Relaxed structures from a DFT study of Sc on Si's site at the C core of the basal 30° Shockley partial in SiC (P63mc)

They can include metastable forms and reference structures, such as a clean host or a free molecule. Learned potentials proposed many of the starting structures, and made any amorphous part.

The defect in the dipole's cell (C448ScSi447, charge -1), relaxed in r2SCAN:
896
Lattice="19.1785 -20.1684 -0.681 18.2296 20.1684 0.7312 0 0 12.3107" pbc="T T T"
C 19.053 -2.833 0.15
Si 20.817 -2.199 0.128
C 15.402 -0.327 0.075
C 17.267 -17.957 0.197
Si 20.838 -17.335 0.205
C 20.897 -5.353 0.239
Si 19.105 -4.728 0.223
C 24.432 -2.8 0.183
Si 15.489 -2.216 0.177
Si 26.208 -2.137 0.196
C 15.551 -15.435 0.287
C 20.887 -15.442 0.257
Si 19.114 -14.81 0.264
C 19.14 -12.914 0.293
C 24.497 -12.916 0.324
Si 15.585 -12.289 0.324
Si 20.926 -12.291 0.296
C 15.593 -10.406 0.322
C 20.932 -10.398 0.304
Si 17.369 -9.772 0.3
Si 22.714 -9.762 0.327
C 12.032 -7.895 0.347
C 17.362 -7.879 0.28
C 22.706 -7.86 0.319
Si 15.582 -7.26 0.291
Si 20.918 -7.244 0.283
C 15.562 -5.375 0.26
Si 13.779 -4.753 0.295
Si 24.473 -4.696 0.278
C 13.74 -2.859 0.253
Si 10.272 -2.322 0.264
C 13.805 -12.905 0.362
C 10.257 -10.394 0.422
C 26.287 -10.397 0.391
Si 12.036 -9.775 0.37
Si 10.25 -7.284 0.407
Si 26.284 -7.21 0.396
C 10.247 -5.414 0.404
C 26.28 -5.298 0.36
Si 28.071 -9.765 0.458
C 28.066 -7.851 0.482
Si 8.479 -4.764 0.491
Si 29.895 -4.698 0.547
C 8.483 -2.874 0.532
C 31.672 -5.348 0.6
C 29.939 -2.8 0.606
Sc 8.704 0.201 0.639
C 3.214 -2.848 0.67
Si 4.999 -2.226 0.653
Si 31.752 -2.191 0.693
C 5.07 -0.334 0.759
C 31.877 -0.297 0.84
Si 3.327 0.308 0.785
Si 35.418 0.321 0.843
Si 30.141 0.344 0.912
C 3.425 2.201 0.889
C 30.201 2.242 1.026
Si 7.076 2.81 0.989
Si 33.739 2.845 0.964
C 7.078 4.714 1.018
Si 5.301 5.347 0.979
C 8.878 2.307 1.095
Si 28.479 2.971 1.141
Si 10.698 5.31 1.146
Si 32.017 5.374 1.069
C 10.692 7.226 1.137
Si 7.111 7.865 1.051
C 28.49 4.826 1.162
Si 26.71 5.42 1.238
C 26.708 7.295 1.229
Si 12.473 7.858 1.214
Si 28.488 7.903 1.169
C 12.466 9.76 1.222
Si 24.926 10.398 1.224
C 24.928 12.277 1.217
C 24.999 2.252 1.314
C 12.499 4.691 1.268
C 23.183 4.752 1.32
Si 16.077 5.351 1.33
Si 21.404 5.372 1.341
C 16.053 7.248 1.288
C 21.384 7.264 1.309
Si 17.828 7.877 1.306
Si 23.154 7.896 1.283
C 17.818 9.766 1.294
C 23.149 9.774 1.264
Si 14.249 10.392 1.266
Si 19.597 10.399 1.293
C 14.253 12.294 1.286
C 19.603 12.291 1.3
Si 12.473 12.925 1.252
Si 17.828 12.916 1.31
Si 23.157 12.905 1.268
C 17.851 14.805 1.342
C 23.169 14.781 1.3
Si 16.081 15.439 1.342
Si 21.409 15.43 1.338
Si 25.073 0.352 1.435
C 14.345 2.194 1.421
C 19.709 2.216 1.425
Si 12.523 2.788 1.357
Si 17.919 2.838 1.424
Si 23.224 2.864 1.37
C 17.867 4.727 1.358
C 16.129 17.334 1.404
Si 17.92 17.964 1.422
C 23.343 -0.297 1.523
Si 19.808 0.321 1.53
C 17.996 19.859 1.502
C 18.063 -0.321 1.567
Si 14.446 0.302 1.584
C 19.928 -17.958 1.729
Si 18.166 -17.329 1.745
C 16.394 -2.845 1.717
C 21.731 -2.822 1.69
Si 18.149 -2.209 1.676
Si 23.501 -2.181 1.686
C 12.654 -0.344 1.67
C 18.214 -15.439 1.798
Si 16.446 -14.806 1.826
Si 21.791 -14.814 1.807
C 21.816 -12.913 1.834
Si 18.252 -12.29 1.836
C 18.26 -10.402 1.839
Si 20.039 -9.768 1.839
C 14.694 -7.881 1.839
C 20.03 -7.871 1.824
Si 18.247 -7.252 1.812
C 18.225 -5.365 1.773
C 23.581 -5.333 1.819
Si 16.44 -4.738 1.781
Si 21.782 -4.718 1.772
C 27.206 -2.72 1.816
Si 12.821 -2.227 1.784
C 16.47 -12.914 1.854
Si 12.924 -12.276 1.911
Si 23.605 -12.29 1.859
C 12.928 -10.4 1.901
C 23.609 -10.392 1.875
Si 14.702 -9.771 1.862
Si 25.393 -9.757 1.921
C 25.387 -7.845 1.924
Si 12.912 -7.264 1.872
Si 23.597 -7.23 1.863
C 12.893 -5.379 1.851
Si 11.111 -4.752 1.923
Si 27.191 -4.654 1.905
C 11.064 -2.826 1.916
Si 9.364 -9.775 1.968
C 9.361 -7.901 1.952
Si 7.589 -7.273 2.014
Si 28.965 -7.222 2.039
C 7.596 -5.399 2.037
C 28.975 -5.315 2.054
Si 5.833 -4.753 2.104
Si 29.051 -2.159 2.146
Si 32.581 -4.721 2.163
C 5.857 -2.871 2.17
C 32.63 -2.824 2.231
Si 2.345 -2.208 2.221
Si 7.634 -2.242 2.154
Si 34.43 -2.201 2.271
C 2.411 -0.313 2.303
Si 0.663 0.318 2.323
Si 5.989 0.283 2.33
Si 27.635 0.55 2.347
C 7.671 -0.417 2.406
C 34.517 -0.305 2.37
Si 32.76 0.329 2.405
Si 4.343 2.823 2.448
C 29.273 -0.293 2.456
C 6.113 2.184 2.476
C 32.843 2.219 2.498
C 4.389 4.72 2.501
Si 31.091 2.861 2.567
C 31.124 4.749 2.614
Si 8.004 5.325 2.581
C 8.007 7.237 2.599
C 27.619 2.368 2.704
Si 9.773 2.785 2.66
C 9.805 4.699 2.675
Si 29.37 5.417 2.693
C 29.376 7.294 2.7
Si 9.794 7.857 2.667
C 9.788 9.764 2.688
Si 25.852 2.917 2.823
C 25.827 4.79 2.796
Si 13.394 5.333 2.807
Si 24.054 5.396 2.843
C 13.376 7.237 2.769
C 24.043 7.28 2.819
Si 15.154 7.868 2.815
Si 20.493 7.884 2.846
Si 25.818 7.903 2.774
C 15.145 9.762 2.811
C 20.485 9.769 2.83
C 25.815 9.774 2.754
Si 11.57 10.397 2.752
Si 16.926 10.395 2.831
Si 22.262 10.401 2.808
C 11.57 12.305 2.777
C 16.932 12.292 2.845
C 22.266 12.286 2.81
Si 15.153 12.917 2.834
Si 20.495 12.915 2.84
C 11.607 2.154 2.904
C 22.358 2.229 2.928
Si 15.24 2.825 2.948
Si 20.578 2.848 2.95
C 15.193 4.717 2.87
C 20.528 4.736 2.892
Si 18.746 5.361 2.89
C 18.722 7.255 2.851
C 15.177 14.809 2.866
C 20.514 14.799 2.872
Si 18.748 15.436 2.891
C 26.054 -0.247 2.989
Si 22.447 0.335 3.043
C 17.041 2.207 2.972
C 18.79 17.329 2.951
C 15.403 -0.332 3.116
C 20.702 -0.311 3.087
Si 17.149 0.311 3.079
C 19.052 -2.834 3.229
Si 15.489 -2.221 3.242
Si 20.815 -2.199 3.207
C 17.267 -17.956 3.274
Si 20.832 -17.33 3.282
C 20.883 -15.439 3.335
Si 19.112 -14.808 3.342
C 15.563 -5.376 3.335
C 20.896 -5.353 3.318
Si 19.104 -4.729 3.301
C 13.742 -2.866 3.311
C 24.448 -2.787 3.259
Si 26.236 -2.117 3.28
Si 11.779 0.267 3.279
C 15.551 -15.434 3.364
C 13.806 -12.905 3.439
C 19.139 -12.912 3.371
C 24.498 -12.919 3.401
Si 15.585 -12.289 3.399
Si 20.925 -12.289 3.374
C 15.592 -10.405 3.396
C 20.931 -10.397 3.383
Si 12.037 -9.775 3.445
Si 17.369 -9.772 3.377
Si 22.713 -9.762 3.406
C 12.034 -7.896 3.423
C 17.362 -7.88 3.356
C 22.705 -7.861 3.398
Si 15.582 -7.261 3.368
Si 20.918 -7.244 3.361
C 26.282 -5.297 3.436
Si 13.781 -4.755 3.368
Si 24.479 -4.689 3.355
C 10.257 -10.392 3.499
C 26.287 -10.397 3.471
Si 28.071 -9.764 3.537
Si 10.253 -7.287 3.473
Si 26.285 -7.21 3.473
C 10.249 -5.42 3.474
C 28.066 -7.851 3.56
Si 8.477 -4.794 3.579
Si 29.893 -4.699 3.629
Si 10.22 -2.313 3.574
C 31.671 -5.348 3.679
C 8.476 -2.933 3.651
C 3.21 -2.847 3.745
C 29.934 -2.802 3.696
Si 4.988 -2.215 3.727
Si 31.747 -2.187 3.778
C 5.03 -0.322 3.833
C 31.857 -0.293 3.936
Si 3.303 0.315 3.859
Si 8.554 0.263 3.882
Si 35.42 0.321 3.921
Si 30.101 0.352 4.007
C 3.417 2.207 3.965
Si 7.034 2.806 4.048
Si 33.738 2.846 4.041
C 10.202 -0.502 4.147
C 8.811 2.152 4.125
C 30.203 2.24 4.11
C 7.081 4.704 4.094
Si 5.299 5.345 4.056
Si 32.018 5.374 4.146
Si 7.111 7.865 4.13
Si 28.474 2.927 4.228
C 28.485 4.801 4.243
Si 10.705 5.322 4.224
C 10.696 7.233 4.221
Si 28.487 7.905 4.246
C 12.507 4.699 4.341
Si 26.712 5.414 4.317
C 26.709 7.293 4.306
Si 12.476 7.861 4.294
C 12.467 9.762 4.3
C 23.15 9.774 4.341
Si 14.25 10.394 4.344
Si 24.926 10.4 4.3
C 24.928 12.279 4.292
Si 12.472 12.925 4.33
Si 23.157 12.908 4.343
C 24.999 2.261 4.388
Si 12.537 2.802 4.428
Si 23.225 2.866 4.444
C 17.866 4.726 4.436
C 23.183 4.753 4.397
Si 16.076 5.349 4.408
Si 21.405 5.373 4.418
C 16.053 7.247 4.365
C 21.384 7.264 4.386
Si 17.828 7.876 4.384
Si 23.154 7.896 4.36
C 17.818 9.766 4.372
Si 19.597 10.399 4.37
C 14.254 12.294 4.363
C 19.602 12.291 4.378
Si 17.827 12.916 4.388
C 17.851 14.804 4.421
C 23.17 14.787 4.374
Si 16.081 15.439 4.42
Si 21.408 15.432 4.415
Si 25.113 0.37 4.496
C 14.361 2.195 4.493
C 19.707 2.215 4.503
Si 17.917 2.836 4.502
C 16.129 17.334 4.482
Si 17.92 17.964 4.5
C 18.045 -0.32 4.644
C 23.365 -0.289 4.584
Si 14.535 0.299 4.647
Si 19.799 0.32 4.608
C 17.996 19.859 4.582
C 12.845 -0.365 4.727
C 19.927 -17.958 4.808
Si 18.165 -17.329 4.824
Si 21.784 -4.716 4.848
C 16.386 -2.843 4.794
C 21.735 -2.82 4.764
Si 18.144 -2.209 4.753
Si 23.506 -2.174 4.759
C 18.213 -15.439 4.876
Si 16.445 -14.806 4.904
Si 21.789 -14.811 4.885
C 16.469 -12.912 4.932
C 21.816 -12.912 4.912
Si 18.251 -12.29 4.914
Si 23.607 -12.294 4.938
C 18.259 -10.402 4.917
Si 14.707 -9.778 4.94
Si 20.038 -9.768 4.918
C 14.706 -7.895 4.917
C 20.029 -7.872 4.902
Si 18.246 -7.253 4.89
Si 23.597 -7.23 4.939
C 12.928 -5.421 4.929
C 18.223 -5.364 4.851
C 23.583 -5.334 4.893
Si 16.436 -4.738 4.859
C 27.197 -2.73 4.897
Si 12.872 -2.26 4.858
Si 12.924 -12.276 4.987
C 12.929 -10.399 4.978
C 23.609 -10.394 4.953
Si 9.365 -9.773 5.046
Si 25.394 -9.758 4.999
C 9.364 -7.896 5.028
C 25.388 -7.845 5.002
Si 12.929 -7.287 4.95
Si 11.153 -4.838 4.998
Si 27.188 -4.657 4.984
C 11.169 -3.009 4.992
Si 7.586 -7.28 5.094
Si 28.965 -7.223 5.117
C 7.587 -5.412 5.118
C 28.973 -5.319 5.133
Si 5.828 -4.754 5.181
Si 32.582 -4.722 5.24
C 5.841 -2.869 5.245
Si 7.602 -2.245 5.201
Si 29.021 -2.147 5.225
C 32.634 -2.827 5.307
Si 2.348 -2.207 5.301
Si 34.431 -2.201 5.347
C 7.607 -0.354 5.349
C 2.415 -0.313 5.39
C 34.522 -0.306 5.445
Si 0.663 0.318 5.406
Si 5.918 0.301 5.392
C 29.16 -0.262 5.517
Si 32.771 0.331 5.474
Si 4.331 2.831 5.527
C 6.096 2.191 5.55
C 32.846 2.221 5.576
Si 31.095 2.863 5.641
C 4.386 4.723 5.579
Si 9.796 2.743 5.709
C 9.801 4.662 5.724
C 31.126 4.751 5.691
Si 8.005 5.312 5.654
C 8.01 7.228 5.675
Si 9.794 7.856 5.746
C 27.591 2.372 5.778
Si 29.371 5.42 5.762
C 13.377 7.235 5.848
C 29.377 7.294 5.774
C 9.787 9.763 5.767
C 25.816 9.776 5.831
Si 11.57 10.396 5.83
C 10.245 -0.517 5.896
Si 25.837 2.928 5.898
C 25.822 4.796 5.875
Si 13.396 5.33 5.888
Si 24.051 5.4 5.92
C 18.722 7.255 5.928
C 24.042 7.282 5.896
Si 15.155 7.867 5.893
Si 20.494 7.884 5.923
Si 25.817 7.903 5.851
C 15.145 9.761 5.888
C 20.486 9.769 5.907
Si 16.926 10.395 5.909
Si 22.262 10.402 5.885
C 11.569 12.304 5.855
C 16.931 12.291 5.922
C 22.267 12.289 5.887
Si 15.153 12.916 5.912
Si 20.495 12.915 5.917
C 15.178 14.808 5.943
C 20.515 14.801 5.95
C 25.947 -0.285 6.045
C 11.642 2.157 5.958
C 22.362 2.229 6.004
Si 15.239 2.824 6.028
Si 20.581 2.847 6.026
C 15.193 4.715 5.951
C 20.53 4.735 5.969
Si 18.747 5.361 5.966
Si 18.748 15.437 5.969
C 18.791 17.33 6.029
Si 22.459 0.335 6.11
Si 27.589 0.554 6.142
C 17.041 2.207 6.053
C 15.404 -0.331 6.222
C 20.711 -0.311 6.159
Si 11.872 0.263 6.183
Si 17.15 0.311 6.175
C 19.054 -2.834 6.304
C 24.432 -2.8 6.338
Si 15.494 -2.22 6.331
Si 20.818 -2.199 6.282
C 17.265 -17.956 6.353
Si 20.834 -17.334 6.362
C 15.55 -15.435 6.443
C 20.886 -15.442 6.413
Si 19.113 -14.809 6.42
C 19.14 -12.913 6.448
C 17.363 -7.88 6.436
Si 15.583 -7.262 6.446
Si 20.918 -7.244 6.438
C 15.565 -5.378 6.415
C 20.897 -5.353 6.394
Si 13.784 -4.759 6.45
Si 19.105 -4.729 6.377
Si 24.473 -4.696 6.433
C 13.749 -2.868 6.405
Si 26.208 -2.137 6.352
C 13.805 -12.906 6.517
C 24.502 -12.926 6.478
Si 15.584 -12.289 6.479
Si 20.926 -12.291 6.452
C 15.593 -10.406 6.476
C 20.932 -10.398 6.461
C 26.288 -10.401 6.548
Si 12.037 -9.777 6.524
Si 17.369 -9.773 6.456
Si 22.714 -9.763 6.484
C 12.034 -7.898 6.501
C 22.706 -7.86 6.475
C 26.28 -5.297 6.516
Si 10.251 -2.325 6.469
C 10.257 -10.396 6.575
Si 28.07 -9.764 6.615
C 28.066 -7.851 6.638
Si 10.252 -7.291 6.559
Si 26.284 -7.21 6.552
C 10.25 -5.424 6.556
Si 8.479 -4.79 6.641
Si 29.895 -4.697 6.702
C 8.489 -2.916 6.683
C 31.672 -5.348 6.756
C 3.215 -2.846 6.826
C 29.938 -2.8 6.761
Si 4.997 -2.221 6.811
Si 31.752 -2.191 6.848
Si 8.666 0.246 6.765
C 5.061 -0.329 6.923
Si 3.317 0.311 6.947
C 31.877 -0.297 6.995
Si 35.414 0.322 6.999
C 3.422 2.202 7.046
Si 30.141 0.344 7.067
Si 7.054 2.782 7.117
Si 33.737 2.845 7.12
Si 5.306 5.335 7.133
C 8.855 2.116 7.174
C 30.201 2.242 7.181
C 7.092 4.685 7.169
Si 32.017 5.374 7.224
Si 7.113 7.86 7.208
Si 28.479 2.971 7.297
C 28.49 4.826 7.317
Si 10.698 5.296 7.296
C 10.692 7.215 7.293
Si 28.488 7.902 7.324
C 12.502 4.687 7.42
Si 26.709 5.419 7.394
C 16.055 7.248 7.442
C 26.708 7.295 7.384
Si 12.473 7.855 7.37
Si 23.153 7.895 7.438
C 12.465 9.757 7.378
C 17.818 9.766 7.449
C 23.149 9.773 7.419
Si 14.249 10.391 7.421
Si 19.597 10.399 7.448
Si 24.925 10.396 7.378
C 14.253 12.293 7.441
C 24.926 12.274 7.371
Si 12.472 12.925 7.408
Si 23.158 12.908 7.422
C 24.999 2.252 7.469
Si 12.528 2.786 7.51
Si 23.224 2.864 7.525
C 17.869 4.727 7.513
C 23.183 4.752 7.475
Si 16.079 5.351 7.484
Si 21.404 5.372 7.496
C 21.384 7.263 7.464
Si 17.829 7.877 7.461
C 19.602 12.291 7.455
Si 17.827 12.915 7.466
C 17.85 14.804 7.498
C 23.172 14.789 7.454
Si 16.08 15.439 7.498
Si 21.409 15.431 7.494
Si 25.073 0.352 7.591
C 14.349 2.19 7.574
C 19.711 2.216 7.579
Si 17.922 2.838 7.578
C 16.127 17.334 7.56
Si 17.917 17.964 7.578
C 18.068 -0.322 7.718
C 23.343 -0.297 7.679
Si 14.466 0.296 7.736
Si 19.811 0.321 7.683
C 17.988 19.859 7.66
C 21.73 -2.822 7.845
Si 18.153 -2.21 7.83
Si 23.501 -2.181 7.842
C 12.69 -0.359 7.812
C 19.928 -17.959 7.886
Si 18.166 -17.329 7.901
C 18.227 -5.366 7.928
Si 16.442 -4.74 7.936
Si 21.782 -4.718 7.927
C 16.399 -2.848 7.871
Si 12.836 -2.242 7.935
C 18.214 -15.439 7.953
Si 16.446 -14.806 7.981
Si 21.796 -14.818 7.962
C 16.47 -12.914 8.009
C 21.819 -12.917 7.989
Si 18.252 -12.291 7.991
Si 23.609 -12.297 8.015
C 18.26 -10.403 7.994
C 23.61 -10.396 8.03
Si 14.703 -9.774 8.018
Si 20.039 -9.769 7.995
C 14.697 -7.885 7.995
C 20.031 -7.872 7.979
Si 12.915 -7.272 8.028
Si 18.248 -7.253 7.968
Si 23.597 -7.23 8.018
C 12.901 -5.389 8.006
C 23.581 -5.334 7.974
C 27.206 -2.72 7.972
Si 12.924 -12.277 8.066
C 12.928 -10.402 8.056
Si 9.363 -9.78 8.122
Si 25.393 -9.76 8.076
C 9.361 -7.909 8.104
C 25.387 -7.846 8.079
Si 11.119 -4.774 8.075
Si 27.191 -4.653 8.061
C 11.083 -2.861 8.062
Si 7.588 -7.282 8.169
Si 28.965 -7.222 8.194
C 7.596 -5.413 8.189
C 28.975 -5.316 8.21
Si 5.839 -4.752 8.259
Si 32.58 -4.721 8.319
C 5.875 -2.861 8.321
Si 7.67 -2.263 8.267
Si 29.051 -2.159 8.301
C 7.832 -0.374 8.34
C 32.629 -2.824 8.387
Si 2.343 -2.208 8.376
Si 34.429 -2.201 8.426
C 2.402 -0.314 8.456
C 34.515 -0.306 8.527
Si 0.658 0.319 8.479
Si 6.029 0.276 8.451
Si 27.634 0.55 8.502
C 29.272 -0.293 8.612
Si 32.759 0.33 8.561
C 6.131 2.168 8.625
Si 4.35 2.813 8.603
C 32.842 2.219 8.654
Si 31.091 2.861 8.723
C 4.397 4.71 8.656
Si 8.005 5.303 8.734
Si 9.789 2.714 8.809
C 9.796 4.642 8.802
C 31.124 4.749 8.77
Si 29.369 5.417 8.848
C 8.01 7.222 8.753
Si 9.794 7.852 8.819
C 9.786 9.76 8.842
C 27.619 2.368 8.86
C 13.378 7.234 8.923
C 29.376 7.293 8.855
Si 25.817 7.901 8.929
C 25.814 9.773 8.91
Si 11.569 10.395 8.907
C 11.569 12.303 8.932
C 11.623 2.131 9.049
Si 25.852 2.917 8.979
C 15.196 4.716 9.023
C 20.529 4.736 9.047
C 25.827 4.79 8.951
Si 13.397 5.33 8.961
Si 18.746 5.361 9.045
Si 24.054 5.396 8.998
C 18.722 7.255 9.007
C 24.043 7.279 8.974
Si 15.155 7.867 8.97
Si 20.494 7.884 9.001
C 15.145 9.761 8.966
C 20.486 9.769 8.985
Si 16.926 10.395 8.986
Si 22.262 10.401 8.962
C 16.931 12.292 9
C 22.266 12.287 8.963
Si 15.153 12.916 8.989
Si 20.495 12.914 8.994
C 15.177 14.809 9.021
C 20.514 14.799 9.026
Si 18.748 15.436 9.046
C 26.054 -0.247 9.144
C 17.046 2.207 9.126
C 22.358 2.229 9.083
Si 15.245 2.826 9.101
Si 20.578 2.847 9.105
C 18.789 17.329 9.105
C 20.702 -0.311 9.243
Si 17.161 0.311 9.231
Si 22.447 0.335 9.198
C 15.425 -0.333 9.265
C 17.267 -17.957 9.43
Si 20.84 -17.334 9.438
C 19.052 -2.834 9.385
C 24.448 -2.787 9.415
Si 15.497 -2.221 9.396
Si 20.815 -2.199 9.363
Si 26.235 -2.117 9.435
Si 11.827 0.24 9.401
C 15.551 -15.435 9.52
C 20.888 -15.443 9.49
Si 19.115 -14.81 9.497
C 19.141 -12.914 9.526
Si 20.927 -12.292 9.529
C 20.932 -10.399 9.538
Si 17.369 -9.773 9.533
C 17.364 -7.881 9.512
Si 15.584 -7.263 9.524
Si 20.918 -7.244 9.517
C 15.567 -5.379 9.49
C 20.896 -5.353 9.473
Si 13.785 -4.761 9.523
Si 19.104 -4.729 9.457
Si 24.479 -4.689 9.51
C 13.753 -2.871 9.463
C 13.806 -12.906 9.595
C 24.502 -12.926 9.557
Si 15.585 -12.29 9.555
C 15.593 -10.407 9.551
C 26.288 -10.401 9.624
Si 12.038 -9.779 9.601
Si 22.714 -9.763 9.561
C 12.036 -7.902 9.578
C 22.705 -7.862 9.552
Si 10.253 -7.3 9.626
Si 26.285 -7.21 9.628
C 10.251 -5.441 9.623
C 26.282 -5.298 9.592
C 10.256 -10.394 9.655
Si 28.07 -9.766 9.691
C 28.066 -7.852 9.714
Si 8.481 -4.806 9.724
Si 10.25 -2.351 9.695
C 31.671 -5.349 9.834
Si 29.893 -4.699 9.785
C 8.49 -2.948 9.777
C 3.213 -2.848 9.895
C 29.934 -2.802 9.851
Si 4.995 -2.223 9.879
Si 31.747 -2.187 9.933
C 5.048 -0.329 9.948
Si 8.621 0.213 9.985
Si 3.315 0.31 9.996
C 31.857 -0.293 10.092
Si 35.419 0.321 10.077
C 3.429 2.201 10.121
C 10.281 -0.55 10.217
Si 30.1 0.352 10.163
Si 7.055 2.781 10.21
Si 33.739 2.846 10.197
Si 5.307 5.335 10.213
C 8.832 2.111 10.286
C 30.203 2.24 10.266
C 7.09 4.686 10.25
Si 32.018 5.373 10.302
Si 7.113 7.86 10.285
Si 28.474 2.927 10.384
C 28.485 4.801 10.399
Si 10.704 5.305 10.366
C 10.694 7.222 10.364
Si 12.474 7.856 10.445
Si 28.487 7.904 10.402
C 24.999 2.261 10.543
C 12.508 4.692 10.49
Si 26.712 5.414 10.472
C 16.053 7.247 10.521
C 21.384 7.264 10.542
C 26.709 7.292 10.462
Si 17.828 7.876 10.539
Si 23.154 7.896 10.515
C 12.466 9.758 10.455
C 17.818 9.765 10.527
C 23.15 9.774 10.496
Si 14.249 10.392 10.499
Si 19.597 10.398 10.526
Si 24.927 10.399 10.456
C 14.253 12.293 10.519
C 19.602 12.291 10.533
C 24.929 12.278 10.45
Si 12.472 12.924 10.486
Si 17.828 12.915 10.544
Si 23.158 12.906 10.497
C 23.17 14.784 10.525
C 14.37 2.197 10.645
Si 12.541 2.794 10.581
Si 23.225 2.865 10.6
C 17.866 4.726 10.592
C 23.182 4.753 10.553
Si 16.076 5.349 10.563
Si 21.405 5.373 10.574
C 17.851 14.804 10.576
Si 16.081 15.439 10.575
Si 21.409 15.43 10.568
C 16.129 17.333 10.637
C 23.364 -0.289 10.739
Si 25.113 0.369 10.651
C 19.707 2.215 10.659
Si 17.918 2.836 10.658
Si 17.92 17.964 10.655
C 17.996 19.859 10.738
C 18.047 -0.319 10.803
Si 14.562 0.303 10.794
Si 19.8 0.32 10.765
C 21.735 -2.82 10.92
Si 18.144 -2.208 10.91
Si 23.505 -2.174 10.914
C 12.891 -0.359 10.858
C 19.931 -17.96 10.962
Si 18.168 -17.331 10.978
C 18.215 -15.44 11.031
Si 21.794 -14.816 11.039
Si 18.246 -7.253 11.046
C 18.223 -5.364 11.007
C 23.582 -5.334 11.048
Si 16.436 -4.737 11.015
Si 21.784 -4.716 11.004
C 16.386 -2.842 10.952
Si 12.874 -2.256 11.005
Si 16.446 -14.806 11.059
C 16.47 -12.913 11.087
C 21.818 -12.915 11.067
Si 12.924 -12.276 11.144
Si 18.252 -12.291 11.069
Si 23.607 -12.293 11.092
C 12.929 -10.4 11.135
C 18.259 -10.402 11.072
C 23.609 -10.394 11.106
Si 14.708 -9.78 11.096
Si 20.038 -9.769 11.073
C 14.709 -7.899 11.072
C 20.029 -7.872 11.057
Si 12.933 -7.293 11.106
Si 23.597 -7.23 11.094
C 12.936 -5.431 11.084
Si 11.158 -4.861 11.145
Si 27.188 -4.657 11.139
C 11.183 -3.051 11.118
C 27.197 -2.73 11.053
Si 9.365 -9.773 11.203
Si 25.394 -9.758 11.153
C 9.365 -7.897 11.186
C 25.388 -7.845 11.156
Si 7.589 -7.276 11.252
Si 28.965 -7.224 11.272
C 7.591 -5.405 11.275
C 28.973 -5.32 11.288
Si 5.822 -4.765 11.337
Si 7.591 -2.274 11.315
C 7.556 -0.457 11.291
Si 32.583 -4.722 11.395
C 5.829 -2.894 11.397
Si 29.021 -2.148 11.38
C 32.635 -2.827 11.462
Si 2.352 -2.21 11.453
Si 34.432 -2.201 11.502
C 2.428 -0.315 11.534
Si 5.941 0.275 11.519
C 34.523 -0.306 11.601
Si 0.671 0.316 11.557
Si 32.772 0.331 11.63
C 29.16 -0.262 11.673
C 6.125 2.172 11.714
C 32.846 2.221 11.731
Si 4.351 2.819 11.686
C 4.392 4.716 11.735
C 10.369 -0.592 11.848
Si 31.095 2.863 11.797
C 31.126 4.751 11.846
Si 8.006 5.314 11.812
C 8.009 7.23 11.83
C 27.59 2.372 11.933
Si 9.808 2.761 11.902
C 9.808 4.68 11.87
Si 29.371 5.42 11.917
C 29.377 7.294 11.93
Si 9.795 7.853 11.896
C 9.787 9.761 11.92
C 25.822 4.797 12.031
Si 13.391 5.327 12.043
C 13.375 7.233 12.002
Si 15.153 7.866 12.048
Si 25.817 7.903 12.006
C 15.144 9.761 12.044
C 25.816 9.776 11.987
Si 11.57 10.395 11.985
Si 22.262 10.401 12.04
C 11.569 12.304 12.01
C 22.267 12.288 12.041
C 11.654 2.162 12.113
Si 25.837 2.928 12.053
C 15.191 4.716 12.106
C 20.529 4.736 12.125
Si 18.746 5.361 12.122
Si 24.051 5.4 12.076
C 18.722 7.255 12.084
C 24.042 7.283 12.052
Si 20.494 7.884 12.079
C 20.486 9.769 12.062
Si 16.925 10.394 12.064
C 16.931 12.291 12.078
Si 15.153 12.916 12.067
Si 20.496 12.915 12.072
C 15.178 14.808 12.099
C 20.516 14.8 12.104
Si 18.75 15.436 12.124
C 25.947 -0.285 12.2
C 17.04 2.208 12.21
C 22.362 2.23 12.16
Si 15.238 2.825 12.184
Si 20.58 2.847 12.182
C 18.794 17.33 12.183
C 20.71 -0.311 12.316
Si 11.886 0.257 12.302
Si 17.149 0.312 12.335
Si 22.458 0.335 12.266
Si 27.589 0.554 12.297
